Computed values

SrCuP (P63/mmc) by r2SCAN+rVV10 → theoretical band gap 0.0 eV
Si$_{20}$S$_{39}$ (P1, No. 1) by HSE → theoretical band gap 3.2 eV
Cs2CuTaSe4 (Fddd) by r2SCAN+rVV10 → theoretical band gap 2.2 eV
La3Al2Se7 (P3) by HSE → theoretical band gap 2.0 eV
MgTe (P4/nmm, No. 129) by HSE → theoretical band gap 2.6 eV; vs experimental value: MgTe (phase not stated): band gap 3.6 eV
CsTaWO5F2 (Cm) by HSE → theoretical band gap 4.1 eV
Cu$_{3}$B$_{5}$O$_{9}$ (P2$_{1}$2$_{1}$2$_{1}$, No. 19) by HSE → theoretical band gap 3.4 eV
Y$_{2}$GaIrW$_{2}$O$_{12}$ (P2$_{1}$, No. 4) by HSE → theoretical band gap 2.3 eV